[DFT-LDA] KSbF6 (Fm-3m), +0.5% uniaxial strain along [001]: mean electron mass = 0.91 m_e
[DFT-LDA] tetragonal zircon BiVO4 (I41/amd), +2.25% uniaxial strain along [001], other dimensions held: energy relative to the unstrained cell = 6.028 meV/atom, uniaxial stress, positive in tension = 6.287 GPa
[MS-B86bl] Sc3Ir2Ag3 (P-62m): energy of formation = -0.52 eV/atom
[DFT (PBEsol)] Ti2Al3Co3 (No. 166): elastic constant C44 = 81.36 GPa, Poisson's ratio (Hill average) = 0.254, longitudinal speed of sound in a polycrystal = 7.034 km/s, transverse speed of sound in a polycrystal = 4.040 km/s, elastic Debye temperature = 568.1 K
[HSE06 hybrid DFT] D022-TiNi3 (remark: doubtful: it includes the strain energy of another functional's geometry): energy of formation = -0.37 eV/atom; vs experiment: TiNi3 (DO24, P63/mmc): formation enthalpy = -140 kJ/mol, or -0.36 eV/atom
[DFT (PBEsol)] CrFe3Te4 (No. 215), -3% isotropic strain within the (001) plane: net moment = 0.86 μB/atom
[PET-OMat-S (machine-learned potential)] GaN4 (No. 12) (remark: without LO-TO splitting): top optical phonon = 1378 cm-1
[r2SCAN meta-GGA] LaPt3Ge (No. 99) (remark: without LO-TO splitting): top optical phonon = 279 cm-1